[r2SCAN ΔSCF on r2SCAN+rVV10 geometries] α-cristobalite SiO2(101) with 4.9 single silanols per nm², C atom (in C8H22HfN3; bonded to 2 H, N and C; one of 4 alike) of the adsorbed product of the step O-Hf(NEt2)3* + NH3 → O-Hf(NH2)(NEt2)2* + HNEt2 (earlier: Hf(NEt2)4 binds at O-H and loses NEt2 as HNEt2), coverage 0.61 per nm² (remark: not checked against measurements; the product may have lower forms): core-level C 1s binding-energy shift (relative to C bonded to 2 H, N and C in gaseous Hf(NEt2)4) = 0.14 eV, initial-state part of the C 1s shift (relative to C bonded to 2 H, N and C in gaseous Hf(NEt2)4) = 0.47 eV, final-state (screening) part of the C 1s shift (relative to C bonded to 2 H, N and C in gaseous Hf(NEt2)4) = -0.33 eV
[LC-ωPBE-D3(BJ)/SMD//B3LYP-D4] OH⁻-mediated Si–O bond scission in the SiO2 model cluster Si(OH)2F-OSi(OH)3 in water, no further explicit waters, etchant at 1 mol/L, associative path (remark: this method missed its lab check; with so few waters the separated reactants lie too high, so the etchant seems too reactive): largest free energy barrier at 25 °C measured from the reactants or any preceding minimum = 41.9 kJ/mol, log10 of the Eyring rate constant per bond (s⁻¹) at 25 °C and 1 M etchant = 5.5
[r²SCAN] 4H-silicon carbide (space group No. 186), pair made of a fluorine interstitial and an oxygen interstitial, 4H polytype, charge +1, Cs symmetry, atom: the defect's F, with 1 C and 1 Si as neighbours: bond angle θ(C-F-Si) = 98 degrees
[harmonic transition-state theory on rev-vdW-DF2] cyclo[CH2CH2CHCHCH](ad) → HCp(ad) + H(ad) on Al3Ta(110) (Al-terminated) (remark: this method missed its lab check on barriers): log10 of the forward rate coefficient in s⁻¹ at 200 °C = 1.9, log10 of the forward rate coefficient in s⁻¹ at 300 °C = 3.9, log10 of the forward rate coefficient in s⁻¹ at 400 °C = 5.3, log10 of the site-normalized backward rate constant in s⁻¹ at unit coverages, 300 °C = 9.8
[r2SCAN+rVV10] tBuCOOH adsorbed on hydroxylated α-Al2O3(0001), with 15.3 bridging OH per nm², adsorbed as the whole molecule, 0.73 per square nanometre: adsorbate charge state from Bader charge analysis (net charge, electron gain negative) = -0.06 e, adsorption-induced vacuum level shift = 0.09 eV
[r2SCAN+rVV10] polar orthorhombic (Pca21) HfO2 with La on 12.5% of the cation sites and compensating vacancies on 3.12% of the O sites, with the dopants clustered on neighbouring sites, stress-free, Hf28La4O62 cell, single domain, axis 1 the long one and 3 along the polarization as counted from fluorite (remark: not checked against measurements; the polar phase is strongly distorted; uncertain, as one strain is very soft): 31 component of the piezoelectric strain tensor d = 0.2 pm/V, 32 component of the piezoelectric strain tensor d = -2.6 pm/V, 15 component of the piezoelectric strain tensor d = 5.4 pm/V, 24 component of the piezoelectric strain tensor d = 21.6 pm/V
[r2SCAN+rVV10] mixed adlayer of H2S, SH and H on sphalerite-structure ZnS(110), formed by adsorbing one molecule per top-layer Zn and dissociating a third of the molecules, band of the wag of SH2 bonded to Zn (mixed with the bend of SH bonded to Zn; rock of SH2 bonded to Zn; the higher in wavenumber of 2 such; one mode per cell), supercell cross-section 1.2 nm² (remark: not checked against measurements): I_IR per cell (E ⊥ surface) = 0.1 km/mol
[RPBE] Ti-doped Σ11 (332)[1-10] symmetric tilt grain boundary in fcc Cu, solute coverage of one atom per 1.20 nm² (remark: only its sign in r2SCAN was checked against measurements): solute-induced change in the work of separation per solute atom in the Rice-Wang model, solute staying where cleavage leaves it (negative = embrittling) = 0.53 eV
[HSE06 on r2SCAN+rVV10 geometries] 7L WS2 (AbA BcB CaC AbA BcB CaC AbA), site letters run upward through the stack, cations lowercase and anions uppercase (remark: not checked against measurements): atom-averaged electrostatic potential of layer 2 minus that of layer 1 (counting from the bottom) = -41.5 mV, atom-averaged electrostatic potential of layer 3 minus that of layer 2 (counting from the bottom) = -49.2 mV, atom-averaged electrostatic potential of layer 4 minus that of layer 3 (counting from the bottom) = -49.8 mV, atom-averaged electrostatic potential of layer 5 minus that of layer 4 (counting from the bottom) = -49.8 mV, atom-averaged electrostatic potential of layer 6 minus that of layer 5 (counting from the bottom) = -49.7 mV, atom-averaged electrostatic potential of layer 7 minus that of layer 6 (counting from the bottom) = -54.3 mV
[HSE06 on r2SCAN geometries] SiGe:In (F-43m, N_In = 7.3×10²⁰ cm⁻³, 3.12% of Si sites), ordered alloy, neutral dopants in a periodic supercell, undoped r2SCAN lattice parameters, without SOC (remark: not checked against measurements): band velocity at the Fermi surface normalized to the undoped band's (corrected for the dopant array's band folding) = 0.98, Bloch character of the unfolded band at the Fermi energy = 78 %, In contribution to the band at the Fermi level = 6.9 %, host band weight on the substitution site before doping (at the Fermi surface) = 1.3 %
[LAK on r2SCAN geometries] a-InGaZnO (In:Ga:Zn = 1:4:1), Ga atom (bonded to 4 O; 3.04 Å from the defect) at an O vacancy holding two H (charge +2; as one H on metal and a hydroxyl; the missing O was bonded to 3 Ga; nearest metals Ga at 1.8 Å, Ga at 2.4 Å, Ga at 2.8 Å, Ga at 2.9 Å and Ga at 3.1 Å) (remark: such values missed their lab check; a learned potential made the glass; the sign means little, as η is near 1): quadrupole interaction constant C_Q of the ⁷¹Ga nucleus = -23.1 MHz
[r2SCAN-D4//ωB97X-D3(BJ)] intermediate in the gas-phase protonolysis reaction TiBr4 + N2H4 → Ti(NH2NH)Br3 + HBr, total spin 0, its only reacting bonds being the reactant-side H-N and the product-side Ti-N (remark: not checked against measurements): H_rel (298 K, separated reactants as zero) = -16.7 kJ/mol